Crystal & Space group & Functional & Remark & ΔE$_{mix}$ vs. I4/mmm CaHf$_2$Ir$_2$ and I4/mmm CaZr$_2$Ir$_2$ [meV per atom] \\
\hline
CaHfZrIr$_2$ & I$\bar{4}$m2, #119 & AM05 & doubtful: it includes the strain energy of another functional's geometry & 1.511 \\